First-principles data

GGA-PBEsol predicts that Fe₂Si (P-3m1, no. 164) (+1% biaxial strain in the (0001) plane) has a net magnetic moment μ of 0.67 μB per atom. HISS predicts that Co₄NiSi₅ (P4/m, no. 83) has a net magnetic moment μ of 0.29 μB per atom. r²SCAN predicts that Ru2Co3Ni (Pm) has a net magnetic moment μ of 1.09 μB per atom. GGA-PBEsol gives CoAu₂CuBi₂ (C2/m, no. 12) a net magnetic moment μ of 0.00 μB per atom. HSE gives hexagonal Gd₂O₃ (+0.5% biaxial strain in the (10-10) plane) a net magnetic moment μ of 2.80 μB per atom. r²SCAN gives CrFe₂Rh (I4/mmm, no. 139) (remark: doubtful) a net magnetic moment μ of 0.71 μB per atom. LDA+U gives ordered EuZnGe₀.₅Sn₀.₅ (P-6m2, no. 187) a net magnetic moment μ of 2.34 μB per atom. r²SCAN gives AgMnF₃ (Pm-3m, no. 221) a net magnetic moment μ of 0.98 μB per atom. vdW-DF-cx gives C₁₀H₂₄N₂NiO₆ (C2, no. 5) (at 2 GPa) a net magnetic moment μ of 0.05 μB per atom. HSE06+D3 predicts that C4H12Br4FeP (F-43m) (-1% biaxial strain in the (001) plane) has a net magnetic moment μ of 0.23 μB per atom. r2SCAN+SOC gives PrTiGe (P4/nmm, no. 129) (+0.8% biaxial strain in the (100) plane) (remark: doubtful) a net magnetic moment μ of 1.32 μB per atom. GGA-PBEsol predicts that RbPrS₂ (R-3m, no. 166) (+1.5% biaxial strain in the (0001) plane, other dimensions held) has a net magnetic moment μ of 0.50 μB per atom.